TiSiO4 (I41md)
functional: AM05
electron effective mass: 1.91 mₑ

tetragonal Cl₄Cs₂I₂Te (I4/mmm), (1 0 1)-oriented surface, film thickness 6.3 Å
functional: HSE06
calculated Eg^dir: 3.006 eV